Calculated properties

Crystal & Space group & Method & Remark & E$_{form}$ [eV/atom] \\
\hline
BaScCu2Ge2 & P-3m1 & OFR2 & doubtful: it includes the strain energy of another functional's geometry & -0.6 \\